First-principles data

MnPdNi (space group C2/m) (pressurized to 7.5 GPa) was studied in GAM, where its D(E) averaged from about 0.2 eV below to about 0.2 eV above EF equals 0.607 states/eV per atom, its spin polarisation near the Fermi level equals -54.09 % and its max. atomic spin moment ms equals 3.851 μ_B.

Ti2MnRh2CoAl2 (space group P-4m2) was studied in PBEsol+SOC, where its D(E) averaged from about 0.2 eV below to about 0.2 eV above EF equals 0.334 states/eV per atom.

Within r2SCAN-L, FeCo2PtN (space group P4/mmm) (-2% biaxial strain in the (001) plane) is found to have a D(E) averaged from about 0.2 eV below to about 0.2 eV above EF of 0.598 states/eV per atom, a spin polarisation near the Fermi level of -54.93 % and a max. atomic spin moment ms of 2.749 μ_B.

Mn2NiSn (space group P4/mmm) was studied in r2SCAN, where its D(E) averaged from about 0.2 eV below to about 0.2 eV above EF equals 0.455 states/eV per atom, its mean Fermi velocity ⟨vF⟩ equals 5.926 10⁵ m/s, its spin polarisation near the Fermi level equals -12.63 % and its max. atomic spin moment ms equals 3.918 μ_B.

Hf2Co2Cu (space group P4/mbm) was studied in AM05, where its D(E) averaged from about 0.2 eV below to about 0.2 eV above EF equals 0.968 states/eV per atom.

Pt3Ag5 (space group Cmmm) (under +4.5% shear between [100] and [010]) was studied in LDA, where its D(E) averaged from about 0.2 eV below to about 0.2 eV above EF equals 0.481 states/eV per atom.

Pd2AgSb (space group P4/mmm) was studied in PBEsol, where its D(E) averaged from about 0.2 eV below to about 0.2 eV above EF equals 0.439 states/eV per atom and its mean Fermi velocity ⟨vF⟩ equals 6.638 10⁵ m/s.

Au5Sn4Bi (space group P3m1) was studied in r2SCAN, where its D(E) averaged from about 0.2 eV below to about 0.2 eV above EF equals 0.327 states/eV per atom.